[MACE-MPA-0 (machine-learned potential)] PtPd2Ni3Si3 in Pm, biaxially strained by +1% in the (001) plane: energy relative to the unstrained cell = 1.278 meV/atom, mean in-plane stress, positive in tension = 1.530 GPa
[MACE-MPA-0 (machine-learned potential)] RhCo3Pt in R3m, +1.6% biaxial strain in the (0001) plane, other dimensions held: energy relative to the unstrained cell = 10.69 meV/atom, mean in-plane stress, positive in tension = 7.904 GPa